GW (G0W0@PBE) run on MgZnGe₂O₆ in R3, #146 finished: calculated direct gap Eg,dir = 5.194 eV
GW (G0W0@PBE) run on InScNP in P3m1, #156 finished: calculated direct gap Eg,dir = 1.693 eV
GW (G0W0@PBE) run on RuSe2 in Pnnm finished: calculated direct gap Eg,dir = 1.155 eV
PBE0 run on PbSiC₂ in P3m1, #156 finished: calculated direct gap Eg,dir = 1.923 eV
HSE run on InGaAlP3 in P3m1, on the lattice of InGaAlAs3 finished: calculated direct gap Eg,dir = 1.468 eV
GGA-PBEsol run on SrMgHfTiO6 in F-43m finished: calculated direct gap Eg,dir = 1.607 eV
HSE06@PBE run on Sn3Ge3N8 in Pm, +3% biaxial strain in the (001) plane finished: calculated direct gap Eg,dir = 1.937 eV
PBE0@PBE run on InTe, sheet, -1% biaxial strain in its plane finished: calculated direct gap Eg,dir = 2.852 eV